Compound & Space group & Case & Functional & Remark & Result \\
\hline
Ge-doped tetragonal Hf$_{0.5}$Zr$_{0.5}$O$_{2}$ (P42/nmc) with 25% of the cation sites substituted & - & zero external stress, random alloy modelled by one Hf$_{12}$Zr$_{12}$Ge$_{8}$O$_{64}$ SQS & r2SCAN+rVV10 & not checked against measurements; the tetragonal cell is distorted, and is tetragonal only on average; the cell is held, and may deform if free & mean optical permittivity 4.70 \\
hexagonal lanthanum sesquioxide & P$\bar{3}$m1, #164 & pair made of an O vacancy and Si replacing La, charge-state-specific ground-state geometry & HSE06 & not checked against measurements & change in formation energy at a hydrostatic volume change of -1.5% (charge +1, Fermi level at the valence band top) -8 meV; change in formation energy at a hydrostatic volume change of +1.5% (charge +1, Fermi level at the valence band top) -18 meV; change in formation energy at -2% biaxial strain in the (001) plane (charge +1, Fermi level at the valence band top) -510 meV; change in formation energy at +2% biaxial strain in the (001) plane (charge +1, Fermi level at the valence band top) 360 meV; change in formation energy at -1% strain under uniaxial stress along [100] in the most favourable orientation (charge +1, Fermi level at the valence band top) -24 meV; change in formation energy at +1% strain under uniaxial stress along [100] in the most favourable orientation (charge +1, Fermi level at the valence band top) 35 meV \\
nitrogen substituting for oxygen in amorphous InGaZnO$_{4}$ with a low density of 4.75 g/cm³ & - & first shell of the O site before the defect is introduced: Ga at 1.82 Å, In at 2.07 and 2.17 Å & DD-PBE0 & a learned potential made the glass; not checked against measurements, and a related check on crystals missed; one site in one model & reaction energy of filling the O vacancy (negative if favourable) (from ½N2, charge 0 when empty and -1 when filled, Fermi level at the conduction band minimum) 0.29 eV; reaction energy of filling the O vacancy (negative if favourable) (from ½N2, charge +2 when empty and -1 when filled, Fermi level at the conduction band minimum) -3.03 eV \\
zinc blende aluminium arsenide & - & Ge replacing Al, defects of charge +1 at 1 × 10²⁰ cm⁻³, no scattering by free electrons or holes & r2SCAN + T-matrix and Boltzmann transport & this method missed its lab check on dopants that give free carriers; the defect's scattering is probably a little low & reduction of the lattice thermal conductivity at 300 K 41 %; added thermal resistivity at 300 K 6.9 m K/kW \\
gas-phase dissociation thd⁺ (rearranged) → (CH3)3CCCHC(O)C(CH3)3⁺ + O & - & parent molecule: the neutral radical of the 2,2,6,6-tetramethyl-3,5-heptanedionato ligand & ωB97M-V//ωB97X-D3(BJ) & not checked against measurements & dissociation energy at 0 K 6.22 eV \\
amorphous indium gallium zinc oxide (In:Ga:Zn = 1:2:1 in atomic ratio) with interstitial hydrogen & - & charge -1 (hydroxyl), O–Ga bond lengths 1.88 and 1.98 Å, H to next O 1.94 Å & r2SCAN & a learned potential made the glass; this method's wavenumbers just missed their lab check & harmonic O-H stretch wavenumber 3662 cm-1; O-H bond length 0.969 Å; Bader charge of H 0.59 e \\
Si3Ge (P-4m2) with Ga on 1.04% of the Si sites (3.8×10²⁰ cm⁻³) & - & ordered alloy, periodic array of neutral dopants, site beside 2 Si and 2 Ge, at the undoped r2SCAN lattice, site symmetry mm2, no spin-orbit coupling & LAK on r2SCAN geometries & not checked against measurements; another form is close in energy, and other methods may prefer it & shift of the valence band edge on doping (aligned at the host's cores) 0.086 eV; spectral weight kept by the valence band edge 93 %; share of the valence band edge on Ga 3.5 %; shift of the conduction band edge on doping (aligned at the host's cores) 0.029 eV; spectral weight kept by the conduction band edge 99 %; share of the conduction band edge on Ga 0.4 % \\
bare α-quartz SiO2(0001), closed by siloxane bridges & - & recoil ejection of O from the surface, kick 25° from the outward normal at a random open azimuth to the O atom, which has 2 O-Si bonds to the surface and is outermost, 1.44 nm² cell at 0 K, one trajectory after a recoil of 11.57 eV & r2SCAN molecular dynamics & - & rise of the O (at 5.47 fs) 0.56 Å; rise of the O (at 11.01 fs) 1.02 Å; rise of the O (at 20.35 fs) 1.52 Å; rise of the O (at 33.13 fs) 2.00 Å; rise of the O (at 50.49 fs) 2.56 Å; rise of the O (at 66.17 fs) 3.05 Å \\
CH2CN adsorbed on Co/Si-terminated CoSi2(110) & - & - & rev-vdW-DF2 & this method missed its lab check & formation energy (against CH4(g), NH3(g) and H2(g)) 2.65 eV \\
gas-phase reaction Ti(NMe2)3(NC4H8) → Ti(NMe2)3 + NC4H8 & - & NC4H8: pyrrolidino & ωB97M-V//PBE0-D3(BJ) & not checked against measurements; unsure, as CCSD(T) disagrees & bond dissociation enthalpy at 298 K 312.0 kJ/mol; Gibbs energy of reaction at 298 K and 1 bar 259 kJ/mol; Gibbs energy of reaction at 500 K and 1 bar 220 kJ/mol; Gibbs energy of reaction at 700 K and 1 bar 181 kJ/mol \\
combined attack of HF and H$_{3}$O⁺ on a Si(OH)$_{2}$F-OSiH$_{3}$ cluster representing SiO$_{2}$ with Si–O bond rupture in aqueous medium & - & associative mechanism, 3 additional explicit waters, preformed etchant complex at 1 mol/L & DLPNO-CCSD(T)/CBS//B3LYP-D4 plus ωB97M-V/SMD solvation & this method missed its lab check & Gibbs energy of the reactant complex relative to the separated reactants (25 °C) 26.4 kJ/mol; Gibbs energy of the first transition state relative to the separated reactants (Si-F forms and H transfer, 25 °C) 60.2 kJ/mol; Gibbs energy of the first intermediate relative to the separated reactants (adduct, 25 °C) 34.9 kJ/mol; Gibbs energy of the second intermediate relative to the separated reactants (adduct, 25 °C) 32.2 kJ/mol; Gibbs energy of the third transition state relative to the separated reactants (Si-O breaks, 25 °C) 40.4 kJ/mol; Gibbs energy of the product complex relative to the separated reactants (25 °C) 16.3 kJ/mol \\
P_Se in free-standing monolayer GaSe & - & - & dielectric-dependent range-separated hybrid r2SCAN & - & most stable charge with Fermi level in mid gap -1 e; highest stable charge 1 e; lowest stable charge -1 e \\
a regular As-As bond near the interface of Al2O3 on As-terminated In0.5Ga0.5As(001) & - & 1.2 Å into the In0.5Ga0.5As from interface 2, the lower As-terminated (001) face of In0.5Ga0.5As against Al2O3, total charge 0, reaction: As-As + H2O → As-OH + H-As & HSE06 & one path at one site in one model; an end point may not be fully relaxed; the end is hardly a minimum; the path dips below its start; not checked against measurements & reaction energy (final less initial state) 0.65 eV \\
HF on an amorphous Al$_{2}$O$_{3}$ film surface with [OH] = 7.2 nm⁻² & - & associative (non-dissociative) adsorption at 0.90 nm⁻² & r2SCAN+rVV10 & one small patch, and a learned potential made the glass; the surface is metastable, as it has a lower form; at best metastable, as a reacted form is lower in r2SCAN+rVV10 & deformation energy of the surface 0.21 eV; deformation energy of the adsorbate 0.37 eV; interaction energy of the deformed adsorbate and surface -1.52 eV; nonlocal dispersion term of the adsorption energy -0.07 eV; zero-point energy change on adsorption 0.05 eV; highest harmonic wavenumber of the adsorbate 1911 cm-1 \\
gas-phase ion-pair dissociation e⁻ + FeF$_{2}$ → FeF⁺ + F⁻ + e⁻ & - & - & ωB97M-V//ωB97X-D3(BJ) & not checked against measurements & thermochemical threshold energy at 0 K 10.55 eV \\
NH$_{2}$/NH-terminated amorphous Si$_{3}$N$_{4}$ (4.3 NH$_{2}$/nm², 4.3 NH/nm²) & - & reaction N-H* + MoO2(acac)2 → N-MoO2(acac)* + Hacac (MoO2(acac)2 = bis(acetylacetonato)dioxomolybdenum) at a full inhibitor layer of acetylacetone (enol) (bound by Hacac + NH2* → C5H7O2* + NH3; 3.4 per nm²), simulation cell cross-section 1.16 nm² & HSE06-D3(BJ)//r2SCAN+rVV10 & not checked against measurements; crowded by its periodic images; from a constrained structure, not a true saddle; its edge-sharing tetrahedra may be unusually reactive; one patch of a glass that a learned potential made; the slab has a lower form & activation barrier (from the adsorbed state) 4.99 eV \\
N2H4 adsorbed on Ru(10-11) & - & - & r2SCAN+rVV10//rev-vdW-DF2 & the same calculation in rev-vdW-DF2 missed its lab check on binding energies & harmonic free energy of adsorption at 10 Pa (200 °C) -0.71 eV; harmonic free energy of adsorption at 10 Pa (300 °C) -0.45 eV; harmonic free energy of adsorption at 10 Pa (400 °C) -0.20 eV \\
H-saturated Si(100)-2×1 (two H per dimer, one on each Si) & - & band of the Si-H stretch of SiH bonded to three Si (4 modes per cell) at the reacting site before the step Si-H* + SiCl4 → Si-SiCl3* + HCl, supercell cross-section 1.2 nm² & r2SCAN+rVV10 & - & harmonic wavenumber (intensity-weighted mean) 2158 cm-1; anharmonic wavenumber (Morse estimate) 2077 cm-1; harmonic wavenumber with D in place of H 1552 cm-1 \\
gaseous WO(OH)2 & - & name: dihydroxooxotungsten & ωB97M-V without VV10//ωB97X-D3(BJ) & - & dipole moment 1.29 D \\
Si substituting for Al at the coincidence interface of Al3Sc(111) with two sheets of graphene & - & one solute atom per 0.87 nm², matched at 3:16 surface cells, rotated by 30°, graphene strained by 1.8% and 1.8% & rev-vdW-DF2 & the same calculation in r2SCAN missed its lab check; an idealized interface, with no sites tried inside the graphene & Rice-Wang change in the work of separation per solute atom (negative if embrittling) (solute on the Al3Sc fracture surface) 0.01 eV \\
rearranged form of bare C54-TiSi2(001), after adsorbing 7.7 H per nm² & - & removal of one surface atom as Ti(g), 1.57 nm² cell & RPBE//r2SCAN+rVV10 & not checked against measurements; a rebuilt layer, which a real surface needn't reach; an upper bound & removal energy (at the easiest site found, with any ligands taken from the surface) 7.12 eV \\
SiOH adsorbed on W(110) & - & - & rev-vdW-DF2 & this method missed its lab check & formation energy (against H2O(g), SiH4(g) and H2(g)) -2.44 eV \\
interstitial H near the interface of Si3N4 on the polar faces of GaN & - & 2.5 Å into the amorphous Si3N4 from interface 2, the N face, (000-1), of GaN against Si3N4, bonded to 1 N at charge +1, bonded to 1 Si at charge -1, Fermi level at the VBM of GaN, against H2 molecules & HSE06 & one site in one model; its depth differs with its charge; not checked against measurements & formation energy (charge -1) 3.06 eV \\
monoclinic (P21/c) Hf0.5Zr0.5O2 with Nb on 12.5% of the cation sites and compensating vacancies on 3.12% of the cation sites & - & stress-free, one quasi-random Zr14Hf13Nb4O64 cell & r2SCAN & - & mean static permittivity (at fixed strain) 20.2; lowest principal static permittivity (at fixed strain) 16.6; middle principal static permittivity (at fixed strain) 21.1; highest principal static permittivity (at fixed strain) 22.8 \\
gas-phase ion-pair formation e⁻ + Hacnac → acnac⁺ (rearranged) + H⁻ + e⁻ & - & parent molecule: 4-methylamino-3-penten-2-one, acnac: the neutral radical of the 4-methylamino-3-penten-2-onato ligand & ωB97M-V//ωB97X-D3(BJ) & not checked against measurements & thermochemical threshold energy at 0 K 9.31 eV \\
breaking of the germanium-germanium bond in GeH(OH)$_{2}$-GeH$_{3}$ (a molecular model of germanium) by liquid water & - & +3 explicit H2O, pure H2O, direct, no adduct & ωB97M-V/SMD//B3LYP-D4 & this method missed its lab check & Gibbs energy of the reactant complex relative to the separated reactants (25 °C) 13.1 kJ/mol; Gibbs energy of the first transition state relative to the separated reactants (Ge-O forms, Ge-Ge breaks and H transfer, 25 °C) 145.3 kJ/mol; Gibbs energy of the intermediate relative to the separated reactants (with the bond broken and a new group on the center, 25 °C) 134.9 kJ/mol; Gibbs energy of the second transition state relative to the separated reactants (2 H transfers, 25 °C) 147.6 kJ/mol; Gibbs energy of the product complex relative to the separated reactants (25 °C) 7.4 kJ/mol \\
the gas-phase ion-pair formation e⁻ + RhClBr → RhCl⁺ + Br⁻ + e⁻ & - & - & PBE0-D3(BJ)//ωB97X-D3(BJ) & not checked against measurements & thermochemical threshold energy at 0 K 8.37 eV \\
otherwise H-covered 4H-SiC(0001) with bilayer steps & - & reaction SiHCl3(g) → SiCl3* + H* (dissociative adsorption) at two neighbouring atoms of a step's edge (bare C and bare C), 2.62 nm² cell & RPBE//r2SCAN+rVV10 & not checked against measurements & adsorption energy before reaction (negative if bound) 0.21 eV; reaction energy (from the separated reactants to the product) -2.21 eV \\
gas-phase dissociative electron attachment e⁻ + Hf(NMe2)(OMe) → Hf(NMe2) + OCH3⁻ & - & - & B2GP-PLYP-D3(BJ)//ωB97X-D3(BJ) & not checked against measurements & thermochemical threshold energy at 0 K 3.76 eV \\
Al(CH$_{3}$) on Mo(111) & - & cell cross-section 1.2 nm^2 & rev-vdW-DF2 & - & work function (5.8 per nm²) 3.98 eV; mean Bader charge per adsorbate (5.8 per nm²) 0.39 e; work function (6.7 per nm²) 4.23 eV; mean Bader charge per adsorbate (6.7 per nm²) 0.35 e; work function (8.3 per nm²) 4.20 eV; work function (10.0 per nm²) 4.14 eV \\
isolated neutral F–Cl atom pair & - & collision: head-on, energy: CM frame, electronic state: lowest found & scalar-relativistic LDA & not checked against measurements & distance of closest approach (at 1 eV) 1.228 Å; distance of closest approach (at 3 eV) 1.182 Å; distance of closest approach (at 10 eV) 1.079 Å; distance of closest approach (at 30 eV) 0.934 Å; distance of closest approach (at 100 eV) 0.745 Å; distance of closest approach (at 300 eV) 0.560 Å \\
MgAl2 & I41/amd & averaged over orientations, single crystal with fully diffuse surfaces & r2SCAN + a Boltzmann size-effect model & not checked against measurements; its bulk resistivity comes from a calculation that missed its lab check & thin-film resistivity at 295 K (5 nm thick) 12.8 μΩ cm; thin-film resistivity at 295 K (10 nm thick) 9.42 μΩ cm; thin-film resistivity at 295 K (20 nm thick) 7.54 μΩ cm; thin-film resistivity at 295 K (50 nm thick) 6.39 μΩ cm \\